Computed values

## NiLaGe(10-11) surface (P-6m2, hexagonal)
RPBE results
Cl adsorption energy (RPBE): -2.24 eV